Calculated properties

## SbSiTe3 in R-3, No. 148
r2SCAN with independent particles and HSE06's gap results
polarization-dependent absorption edge shift: 0.13 eV
electronic contribution to the relative permittivity at the independent-particle level: 13.64

## PbZrO4 in P2/c, No. 13
G0W0 with spin-orbit coupling results
computed bandgap energy: 3.4 eV